We ran HSE06 at r2SCAN's lattice on F on C's site next to a vacancy of C in 4H-SiC [P63mc] (4H polytype, charge -1, C1 symmetry, atom: the defect's F, with 1 Si as neighbours) and found that its single-atom (Einstein) wavenumber (stiffest axis, with all other atoms held) is 651 cm-1.
When the etch step (*Si)SiF3 + HF(g) + HF(g) → *SiH + HF(g) + SiF4(g) (HF breaking the last Si-Si back bond, with a second HF as the proton's relay; once the site has reacted with 2 HF) on Si(110), with one H on each top Si atom (1.25 nm² cell) is calculated with HSE06-D3(BJ)//r2SCAN+rVV10 (remark: its k-points omit Γ, so the gap may be too wide), the calculated gap of the thin slab with its surface states (before the step) is 2.50 eV, the highest occupied level of the slab (before the step, relative to vacuum) is -5.80 eV and the lowest unoccupied level of the slab (before the step, relative to vacuum) is -3.30 eV.